We ran rev-vdW-DF2 on an adlayer of atomic Si on Si-terminated C49-TiSi2(021) (axes a < c < b) (1.36 nm² cell) (remark: at best metastable in rev-vdW-DF2) and found that its Φ at 14.7 adsorbates per nm² is 4.95 eV, its Bader net charge per adsorbed species (mean) at 14.7/nm² is -0.07 e, its Φ at 18.4 adsorbates per nm² is 4.89 eV and its Bader net charge per adsorbed species (mean) at 18.4/nm² is -0.06 e.
When a suspended 1.5 nm diameter [100]-oriented nanowire of NiSi (space group Pnma, orthorhombic) (76 atoms per repeat, as Ni38Si38) is calculated with r2SCAN (remark: this method missed its lab check on elements' work functions), the work function is 4.73 eV.